Q: What does PBEsol on r²SCAN geometries give for glide on (111) with slip vector 1/2[1-10] in ZrN (Fm-3m) (remark: not checked against measurements)?
A: The unstable stacking fault energy (relaxed only along the normal) is 2331 mJ/m².

Q: What does DFT (r2SCAN) give for glide on (111) with slip vector 1/2[1-10] in Ge (Fd-3m) (shuffle set, n = 10×10²⁰ cm⁻³) (remark: not checked against measurements)?
A: The unstable stacking fault energy (also relaxed sideways) is 1091 mJ/m² and the fraction of the slip at the energy's maximum (also relaxed sideways) is 0.5.

Task: estimate the HSE06 on r²SCAN geometries result for glide on (111) with slip vector 1/2[1-10] in SiC (F-43m) (shuffle set) (remark: not checked against measurements).
Answer: unstable stacking fault energy (relaxed only along the normal) 4226 mJ/m²

Task: estimate the PBEsol on r²SCAN geometries result for slip by 1/3[11-20] on (0001) in TiB2 (P6/mmm) (between atomic planes 1.61 Å apart) (remark: not checked against measurements).
Answer: unstable stacking fault energy (also relaxed sideways) 3455 mJ/m²

Task: estimate the PBEsol on r²SCAN geometries result for glide on (0001) with slip vector 1/3[11-20] in MoC (P-6m2) (remark: not checked against measurements).
Answer: unstable stacking fault energy (relaxed only along the normal) 3924 mJ/m²

Q: What does RPBE on r²SCAN geometries give for shear displacement by [001] across the (110) plane in IrAl (Pm-3m) (normal strain of +3% across the plane (positive = tensile), σ_⊥ held at the resulting value and its work included) (remark: not checked against measurements)?
A: The unstable stacking fault energy (also relaxed sideways) is 363 mJ/m².

Q: What does LDA on r²SCAN geometries give for slip by 1/2[1-10] on (111) in Rh (Fm-3m) (remark: not checked against measurements)?
A: The unstable stacking fault energy (relaxed only along the normal) is 1097 mJ/m².

Q: What does DFT (r2SCAN) give for glide on (10-11) with slip vector 1/3[-12-10] in Hf (P6₃/mmc) (remark: not checked against measurements; this method probably overstates the magnetism)?
A: The unstable stacking fault energy (relaxed only along the normal) is 922 mJ/m², the fraction of the slip at the energy's maximum (relaxed only along the normal) is 0.5 and the greatest restoring stress (relaxed only along the normal) is 10.59 GPa.

Q: What does DFT (r2SCAN) give for glide on (111) with slip vector 1/2[1-10] in PbTe (Fm-3m) (remark: not checked against measurements; the crystal is soft or unstable, so it depends on the cell's height)?
A: The unstable stacking fault energy (relaxed only along the normal) is 409 mJ/m², the fraction of the slip at the energy's maximum (relaxed only along the normal) is 0.5 and the greatest restoring stress (relaxed only along the normal) is 3.02 GPa.

Task: estimate the HSE06 on r²SCAN geometries result for slip by 1/3[1-100] on (0001) in BeO (P63mc) (in the glide set, under 3% tensile strain along the plane's normal, counting the work against that constant stress) (remark: not checked against measurements).
Answer: unstable stacking fault energy (relaxed only along the normal) 1593 mJ/m² and fault energy after the whole slip (relaxed only along the normal) 72.0 mJ/m²

Task: estimate the LDA on r²SCAN geometries result for slip by 1/2[1-11] on (110) in RuAl (Pm-3m) (remark: not checked against measurements).
Answer: unstable stacking fault energy (also relaxed sideways) 1030 mJ/m²

Q: What does DFT (r2SCAN) give for glide on (110) with slip vector 1/2[1-11] in NiAl (Pm-3m) (biaxially stretched by 2% in the plane) (remark: not checked against measurements)?
A: The unstable stacking fault energy (relaxed only along the normal) is 930 mJ/m², the fraction of the slip at the energy's maximum (relaxed only along the normal) is 0.6, the greatest restoring stress (relaxed only along the normal) is 10.19 GPa and the fault energy after the whole slip (relaxed only along the normal) is 815 mJ/m².

Task: estimate the LDA on r²SCAN geometries result for glide on (110) with slip vector 1/2[1-11] in CoAl (Pm-3m) (normal strain of +3% across the plane (positive = tensile), σ_⊥ held at the resulting value and its work included) (remark: not checked against measurements).
Answer: unstable stacking fault energy (also relaxed sideways) 1089 mJ/m²

Task: estimate the DFT (r2SCAN) result for glide on (110) with slip vector 1/2[1-10] in HfN (Fm-3m) (remark: not checked against measurements).
Answer: unstable stacking fault energy (relaxed only along the normal) 1368 mJ/m², fraction of the slip at the energy's maximum (relaxed only along the normal) 0.31 and greatest restoring stress (relaxed only along the normal) 24.57 GPa

Task: estimate the DFT (r2SCAN) result for shear displacement by [1-10] across the (001) plane in TaP (I4₁md) (cut between adjacent atomic planes with a spacing of 1.90 Å) (remark: not checked against measurements).
Answer: unstable stacking fault energy (relaxed only along the normal) 1891 mJ/m², fraction of the slip at the energy's maximum (relaxed only along the normal) 0.25 and greatest restoring stress (relaxed only along the normal) 25.25 GPa

Q: What does DFT (r2SCAN) give for slip by [010] on (001) in NiSi (Pnma) (between atomic planes 0.93 Å apart, axes b < a < c) (remark: not checked against measurements)?
A: The unstable stacking fault energy (relaxed only along the normal) is 2021 mJ/m², the fraction of the slip at the energy's maximum (relaxed only along the normal) is 0.5 and the greatest restoring stress (relaxed only along the normal) is 22.01 GPa.

Q: What does LDA on r²SCAN geometries give for slip by 1/6[11-2] on (111) in ZnS (F-43m) (in the glide set, under 2% tensile biaxial strain in the plane) (remark: not checked against measurements)?
A: The unstable stacking fault energy (relaxed only along the normal) is 804 mJ/m² and the fault energy after the whole slip (relaxed only along the normal) is 22.6 mJ/m².

Q: What does PBEsol on r²SCAN geometries give for slip by 1/2[1-11] on (110) in WSi2 (I4/mmm) (between atomic planes 2.29 Å apart, under 2% compressive biaxial strain in the plane) (remark: not checked against measurements)?
A: The unstable stacking fault energy (also relaxed sideways) is 2128 mJ/m².

Task: estimate the LDA on r²SCAN geometries result for glide on (111) with slip vector 1/2[1-10] in CdTe (F-43m) (shuffle-set slip, 2×10²⁰ valence-band holes per cubic centimeter) (remark: not checked against measurements).
Answer: unstable stacking fault energy (also relaxed sideways) 409 mJ/m²

Q: What does DFT (r2SCAN) give for slip by 1/3[1-100] on (0001) in InN (P63mc) (in the glide set, under 3% compressive strain along the plane's normal, counting the work against that constant stress) (remark: not checked against measurements)?
A: The unstable stacking fault energy (relaxed only along the normal) is 1651 mJ/m², the fraction of the slip at the energy's maximum (relaxed only along the normal) is 0.5, the greatest restoring stress (relaxed only along the normal) is 25.72 GPa and the fault energy after the whole slip (relaxed only along the normal) is 118 mJ/m².

Q: What does RPBE on r²SCAN geometries give for shear displacement by [001] across the (010) plane in Sn (I4₁/amd) (remark: not checked against measurements)?
A: The unstable stacking fault energy (relaxed only along the normal) is 173 mJ/m².

Q: What does LDA on r²SCAN geometries give for glide on (01-12) with slip vector 1/3[20-2-1] in Ga₂O₃ (R-3c) (cut between adjacent atomic planes with a spacing of 1.43 Å) (remark: not checked against measurements; the true top may lie between two points)?
A: The unstable stacking fault energy (also relaxed sideways) is 4032 mJ/m².

Q: What does RPBE on r²SCAN geometries give for glide on (0001) with slip vector 1/3[1-100] in Os (P6₃/mmc) (in-plane biaxial strain of −2% (negative = compressive)) (remark: not checked against measurements)?
A: The unstable stacking fault energy (relaxed only along the normal) is 1187 mJ/m² and the fault energy after the whole slip (relaxed only along the normal) is 645 mJ/m².

Q: What does PBEsol on r²SCAN geometries give for slip by 1/2[1-10] on (111) in Si (Fd-3m) (in the shuffle set, under 3% compressive strain along the plane's normal, counting the work against that constant stress) (remark: not checked against measurements)?
A: The unstable stacking fault energy (relaxed only along the normal) is 1317 mJ/m².